Computed values

1. ordered Hf₁.₅Zr₀.₅CrMn₃ (No. 160): r²SCAN (remark: doubtful: it includes the strain energy of another functional's geometry) mixing energy relative to Zr₂CrMn₃ and Hf₂CrMn₃ in the R3̄m structure 1.054 meV per atom
2. V6Ga2C (I4/mmm), (101) surface, 13.2 Å film: GGA-PBEsol near-Fermi-level density of states (DOS, window half-width ≈ 0.2 eV) 0.829 states/eV per atom
3. beta-MoGe2 (I4/mmm): OFR2 (remark: doubtful: the average over energy may be far from the value at the Fermi level itself, and can even change the other way) near-Fermi-level density of states (DOS, window half-width ≈ 0.4 eV) 0.236 states/eV per atom
4. gallium niobate (No. 12), O-site S (S_O) (site 1 of 4), substitution level 1/24: r²SCAN+D3(BJ) substitutional energy 4.13 eV
5. eta-manganese(II) nitride (No. 139), (101) facet, thickness t = 5.4 Å: GGA-PBEsol (remark: not the ground state; doubtful: the cells may be in different spin or electronic states, so their differences needn't come from the stated change) near-Fermi-level density of states (DOS, window half-width ≈ 0.2 eV) 0.730 states/eV per atom, spin polarization ratio near the Fermi energy -8.59 %, largest atomic spin magnetic moment 1.167 Bohr magnetons
6. MoPO₅ (No. 85), O-site N (N_O) (1-fold site), 10% N-doped: r²SCAN total magnetic moment per cell 1 Bohr magnetons, largest atomic spin magnetic moment 0.850 Bohr magnetons
7. RhPtGe₂ (No. 31): HSE calculated energy gap 0.00 eV
8. wolframite-type gallium tantalate, Ta-site Ag (Ag_Ta), substitution level 1/8: r²SCAN+rVV10 substitutional energy 13.15 eV